Task: estimate the r²SCAN result for Sr3Au4Sn2 (C2/m).
Answer: shear modulus 22.7 GPa, Young's modulus 60.2 GPa, Poisson ratio 0.32, density 9.00 g/cm³, hydrostatic bulk modulus 54.3 GPa and universal anisotropy index 0.42

Task: estimate the r2SCAN+rVV10 result for TlBa3US6 (R-3c).
Answer: field gradient Vzz (S) -1.05 ×10²¹ V/m², field gradient's asymmetry (S) 0.80, quadrupole coupling size (S) 1.76 MHz and highest NQR line (S) 0.970 MHz

Task: estimate the r²SCAN result for Cu6FeTiSe8 (P-42m).
Answer: site moments (Fe) 2.98 μB and site moments (Ti) -0.03 μB

Task: estimate the r²SCAN result for Sc2Mg3Pt4 (C2/m).
Answer: calculated band gap 0.00 eV

Task: estimate the r2SCAN + spin-orbit coupling result for CaPbF6 (Fm-3m).
Answer: valence spin splitting 0.00 meV, valence spin splitting coefficient α 0.00 eV Å, conduction spin splitting 0.00 meV and conduction spin splitting coefficient α 0.00 eV Å

Q: What does HSE06 give for Rb2CaH2Cl2 (I4/mmm)?
A: The calculated least direct gap is 5.02 eV and the calculated band gap with spin-orbit coupling is 5.02 eV.

Q: What does r2SCAN+rVV10 give for C16H14Cl2N2O2 (P-1)?
A: The elastic constant (C11) is 17.7 GPa, the elastic constant (C12) is 11.3 GPa, the elastic constant (C13) is 6.0 GPa, the elastic constant (C22) is 23.3 GPa, the elastic constant (C23) is 8.9 GPa and the elastic constant (C33) is 52.4 GPa.

Task: estimate the r²SCAN result for La2Pd3Ag6 (P-62m).
Answer: width of hyperbolic range 0.00 eV and mean interband ε2 from 800 to 2500 nm 39

Q: What does r²SCAN give for ZrCr2 (Cmcm)?
A: The nearest neighbours (Cr–Cr) is 2.49 Å and the nearest neighbours (Zr–Cr) is 2.91 Å.

Task: estimate the r²SCAN result for Au6InGa2 (C2/c).
Answer: electrons per atom (filled shells, Au 5d) 9.7, band centre from the Fermi level (filled shells, Au 5d) -4.74 eV, electrons per atom (filled shells, In 5s) 1.3, band centre from the Fermi level (filled shells, In 5s) -5.67 eV, electrons per atom (filled shells, In 5p) 2.1 and band centre from the Fermi level (filled shells, In 5p) -4.06 eV

Task: estimate the r2SCAN+rVV10 result for K2TiTeSe2 (Cmcm).
Answer: volume 30.8 Å³/atom

Q: What does r²SCAN give for YZr2N3 (P-3m1)?
A: The calculated band gap is 0.00 eV.

Q: What does r²SCAN give for Sc2ZrZn2 (P4/mbm)?
A: The mean Bader basin volume (Sc) is 12.5 Å³, the mean Bader basin volume (Zr) is 24.4 Å³ and the mean Bader basin volume (Zn) is 25.1 Å³.

Task: estimate the r2SCAN shifted to the HSE06 gap result for Fr2TcF6 (P-3m1).
Answer: refractive index at long wavelengths 1.59, electronic permittivity 2.54, refractive index at 589 nm 1.61, birefringence at long wavelengths 0.018, birefringence at 589 nm 0.018 and Abbe number 65

Task: estimate the r2SCAN shifted to the HSE06 gap result for FrKSnO3 (C2/c).
Answer: onset of direct absorption at 1 per μm 3.75 eV, calculated onset above band gap 0.29 eV, onset of direct absorption at 10 per μm 4.83 eV, direct absorption at 589 nm 0.00 per μm and efficiency of an ideal solar cell 0.5 μm thick by direct absorption 0.6 %

Q: What does r²SCAN give for BaRh2Sn3 (Cmcm)?
A: The states at the Fermi level per eV per atom of its element (Ba 5d) is 0.35, the states at the Fermi level per eV per atom of its element (Rh 4d) is 0.43, the states at the Fermi level per eV per atom of its element (Sn 5s) is 0.038 and the states at the Fermi level per eV per atom of its element (Sn 5p) is 0.27.

Task: estimate the r²SCAN result for CoNi8 (I4/mmm).
Answer: log moment slope with log volume 0.62 and hydrostatic bulk modulus 212 GPa

Q: What does r2SCAN+rVV10 give for Tl3Th2PuTe6 (C2/m)?
A: The sizes of spin moments (with spin-orbit coupling, Th) is 0.22 μB, the sizes of spin moments (with spin-orbit coupling, Pu) is 5.16 μB and the net spin moment (with spin-orbit coupling) is 6.80 μB per formula unit.

Q: What does r²SCAN give for LiTlTiF6 (P312)?
A: The formation energy is -3.24 eV/atom.

Q: What does r2SCAN+rVV10 shifted to the HSE06 gap give for C6H15N3OP2 (P-3)?
A: The refractive index at long wavelengths is 1.68, the electronic permittivity is 2.83, the refractive index at 589 nm is 1.70, the birefringence at long wavelengths is 0.029, the birefringence at 589 nm is 0.030 and the Abbe number is 47.

Task: estimate the r²SCAN result for La2Y2Ag (I4/mmm).
Answer: states at the Fermi level 0.91 per eV per atom

Q: What does r²SCAN give for Cd3(BO3)2 (Pnnm)?
A: The hole mass (along c) is 0.81 m_e, the hole mass (along b) is 2.2 m_e and the hole mass (along a) is 3.6 m_e.

Q: What does r2SCAN + spin-orbit coupling give for Mn2Ni9Ge (P4/mmm)?
A: The spin magnetisation is 1.05 T.

Task: estimate the r²SCAN result for NaCrP2S6 (P21/c).
Answer: largest spin moment within a sphere 2.70 μB and best other order less best altermagnet -32 meV per magnetic atom